Computed values

DD-PBE0 on HSE06 geometries predicts that a nearest-neighbor O_i–Zr_La pair in A-lanthanum oxide (charge 0, spin 1/2, about Cs symmetry, nucleus: La with 7 O at 2.37 to 2.71 Å, 2.55 Å from the atom with the most spin, mean of 2 alike) (remark: this charge is never the stable one; the isotropic part lacks core polarization) has an isotropic part of the ¹³⁹La hyperfine tensor of -11.1 MHz and a ¹³⁹La dipolar hyperfine term A_dip (A∥ = A_iso + 2A_dip) of 1.16 MHz.